Calculated properties

3C-SiC in F-43m, Cr replacing Si, q = +1, 1 unpaired spin, defect density 1e20 cm⁻³, without phonon-carrier scattering by r2SCAN + T-matrix and Boltzmann transport (remark: this method missed its lab check on dopants that give free carriers; the defect's scattering is probably a little low; leaves out scattering by the defect's spin or reorientation) -> mode-averaged phonon-defect scattering rate at 2 THz with only the interatomic force constants (IFCs) perturbed 0.078 ns⁻¹, mode-averaged phonon-defect scattering rate at 3 THz with only the interatomic force constants (IFCs) perturbed 0.41 ns⁻¹, mode-averaged phonon-defect scattering rate at 4 THz with only the interatomic force constants (IFCs) perturbed 1.3 ns⁻¹, mode-averaged phonon-defect scattering rate at 6 THz with only the interatomic force constants (IFCs) perturbed 7.0 ns⁻¹, mode-averaged phonon-defect scattering rate at 8 THz with only the interatomic force constants (IFCs) perturbed 46 ns⁻¹, mode-averaged phonon-defect scattering rate at 12 THz with only the interatomic force constants (IFCs) perturbed 50 ns⁻¹